Computed values

With r²SCAN+rVV10, we obtain for P21/m Nb2Se3(10-1) on Fm-3m Pd(110) a work of separation W_sep of 1.72 J m-2, a shortest distance across the interface of 2.34 Å and a contact potential difference Φ(Nb2Se3) − Φ(Pd) of -0.01 eV.
Calculations on a tetragonal MnF2(100)/tetragonal K2MgH4(001) stack with r²SCAN+rVV10 with HSE06 band edges yield a VBO (MnF2 relative to K2MgH4) of -1.65 eV and a CBO (MnF2 relative to K2MgH4) of -1.43 eV.
With r2SCAN, we obtain for a crystalline NiRe gate electrode on Al2O3, interfacial oxygen 4.5 nm⁻² (remark: a learned potential made the glass) a work function Φ of the detached electrode of 5.662 eV and a W_sep (unrelaxed) of 2.189 J m-2.
Calculations on C2/c BiVO4(110) on P-3m1 Ho2O2Se(0001) with r²SCAN+rVV10 with HSE06 band edges (remark: 4f levels left out) yield a VBO (BiVO4 relative to Ho2O2Se) of -2.09 eV and a CBO (BiVO4 relative to Ho2O2Se) of -1.91 eV.
With r²SCAN with HSE06 band edges, we obtain for LaCu2 on AlGaN2(0001) (remark: this method failed its lab check) a barrier height ΦBn of 1.52 eV and a barrier height ΦBp of 2.66 eV.
With r2SCAN, we obtain for iron substituted for gallium or indium at the interface between In0.5Ga0.5P and the GaAs(001) substrate (1.56×10¹⁴ cm⁻²) an E_seg (relative to bulk GaAs) of -0.16 eV, an E_seg (relative to bulk In0.5Ga0.5P) of 0.02 eV, a ΔE for solute transfer (bulk GaAs → bulk In0.5Ga0.5P) of -0.18 eV and a change in band lineup (In0.5Ga0.5P minus GaAs) of 0.04 eV.
With r²SCAN+rVV10, we obtain for tetragonal FeNi(001)/tetragonal BaTiO3(100) a shortest distance across the interface of 1.95 Å and an interface dipole (ID) of 0.05 eV.
With r²SCAN+rVV10, we obtain for I-42m Cu2WS4(001) on I4/mmm BaO2(001) a work of separation W_sep of 0.35 J m-2, a shortest distance across the interface of 3.38 Å and an interface dipole (ID) of -0.12 eV.
Calculations on a cubic K2Se(110)/cubic RbH(100) stack with r²SCAN+rVV10 with HSE06 band edges yield a VBO (K2Se relative to RbH) of 0.20 eV and a CBO (K2Se relative to RbH) of -0.74 eV.
Calculations on a trigonal HfTe2(0001) contact on orthorhombic SrZnO2(001) with r²SCAN+rVV10 with HSE06 band edges (remark: this method failed a lab check: a barrier's change between two metals on one substrate) yield a barrier height ΦBn of 2.25 eV and a barrier height ΦBp of 1.60 eV.
With r²SCAN+rVV10 with HSE06 band edges, we obtain for a cubic TbHg(110) contact on monoclinic ZnAs2(100) (remark: this method failed a lab check: a barrier's change between two metals on one substrate; 4f levels left out) a barrier height ΦBn of 0.22 eV and a barrier height ΦBp of 0.66 eV.
With r²SCAN+rVV10, we obtain for cubic LaSe(100)/cubic PbSe(100) (remark: this method failed a lab check: work of separation) a work of separation W_sep of 1.05 J m-2.
With r²SCAN+rVV10, we obtain for α-Al(100)/tetragonal HfO2(001) (remark: this method failed a lab check: work of separation) a work of separation W_sep of 1.08 J m-2.
With r²SCAN+rVV10 with HSE06 band edges, we obtain for P6/mmm LaGa2(0001) on Pnma YScO3(110) (remark: this method failed a lab check: a barrier's change between two metals on one substrate) a barrier height ΦBn of 2.10 eV and a barrier height ΦBp of 4.20 eV.
Calculations on R-3m PdCoO2(0001) on P21/m V2O5(001) with r²SCAN+rVV10 (remark: this method failed a lab check: work of separation) yield a work of separation W_sep of 1.44 J m-2.
With r2SCAN, we obtain for SiO2/Si(111):As_Si, interface site, abrupt model (1.95×10¹⁴ cm⁻²) (remark: includes band bending; an idealized interface; this method failed its lab check) a dopant-induced potential step at the SiO2/Si interface (positive when SiO2 bands rise relative to Si) of -0.78 eV.